- Ga2BAsSb2 [Imm2]: LDA D(E) averaged from about 0.2 eV below to about 0.2 eV above EF 0.071 states/eV per atom
- Pd2GeSi [P21/m, no. 11], (010)-oriented surface, film 7.0 angstroms in thickness: PBEsol (remark: doubtful) D(E) averaged from about 0.2 eV below to about 0.2 eV above EF 0.404 states/eV per atom
- omega-phase Zr, (0001)-oriented surface, film 8.3 angstroms in thickness: PBEsol D(E) averaged from about 0.2 eV below to about 0.2 eV above EF 1.370 states/eV per atom
- fcc Au, (111)-oriented surface, film 7.1 angstroms in thickness: PBEsol+D3(BJ) (remark: doubtful) D(E) averaged from about 0.2 eV below to about 0.2 eV above EF 0.311 states/eV per atom
- HfZrNbS6 [Cm, no. 8], freestanding sheet, layer count 2: PBE D(E) averaged from about 0.2 eV below to about 0.2 eV above EF 0.340 states/eV per atom
- TaC, thin (11-20)-oriented layer, thickness ~11 Å, Si replacing the outermost C atoms: PBEsol D(E) averaged from about 0.2 eV below to about 0.2 eV above EF 0.775 states/eV per atom
- orthorhombic PtSi, (010)-oriented surface, film 10.8 angstroms in thickness: AM05 D(E) averaged from about 0.2 eV below to about 0.2 eV above EF 0.319 states/eV per atom
- TiMoNi4 [C2/m]: PBE D(E) averaged from about 0.2 eV below to about 0.2 eV above EF 0.677 states/eV per atom
- Tl3InGa2C3 [P-62m, no. 189]: PBEsol D(E) averaged from about 0.2 eV below to about 0.2 eV above EF 0.251 states/eV per atom
- SrCu2Sb2 [P4/nmm, no. 129], (100)-oriented surface, film 4.6 angstroms in thickness: r2SCAN (remark: doubtful) D(E) averaged from about 0.2 eV below to about 0.2 eV above EF 0.395 states/eV per atom
- AuCu5, (001) film, about 13 Å thick ({111} on the underlying cubic axes), with Mg for the outermost Cu: LDA D(E) averaged from about 0.2 eV below to about 0.2 eV above EF 0.353 states/eV per atom
- Ta4V [Fmmm, no. 69], (010)-oriented surface, film 9.2 angstroms in thickness: PBEsol D(E) averaged from about 0.2 eV below to about 0.2 eV above EF 1.326 states/eV per atom
- ZrTiS2Se2 [Pm, no. 6]: PW91 (remark: doubtful) D(E) averaged from about 0.2 eV below to about 0.2 eV above EF 0.132 states/eV per atom
- tetragonal LaC2, (110)-oriented surface, film 5.5 angstroms in thickness: PBE D(E) averaged from about 0.2 eV below to about 0.2 eV above EF 0.327 states/eV per atom
- CoCuAl [F-43m, no. 216]: PBE D(E) averaged from about 0.2 eV below to about 0.2 eV above EF 1.054 states/eV per atom, average band velocity magnitude at EF 2.569 10⁵ m/s, electron spin polarization in an energy window around EF -42.59 %, Voigt–Reuss–Hill shear modulus 3.52 GPa, modulus of elasticity (Hill average) 10.44 GPa, c12 107.0 GPa
- HfTiGeSi3 [C2, no. 5], (100)-oriented surface, film 8.6 angstroms in thickness: PBEsol D(E) averaged from about 0.2 eV below to about 0.2 eV above EF 0.491 states/eV per atom